a-SiO2 (4.1 OH/nm²), reaction O-H* + SiMe(OMe)3 → O-SiMe(OMe)2* + MeOH (first ligand exchange), 1.45 nm² supercell by r²SCAN+rVV10 (remark: not checked against measurements; one patch of a glass that a learned potential made) => adsorption energy before reaction (negative if bound) -1.26 eV, reaction energy (from the separated reactants to the separated products) -0.82 eV, reaction energy (from the separated reactants to the separated products, at the best site found) -0.90 eV, reaction energy (from the separated reactants to the adsorbed products, before desorption) -1.20 eV, desorption energy of the gaseous product 0.38 eV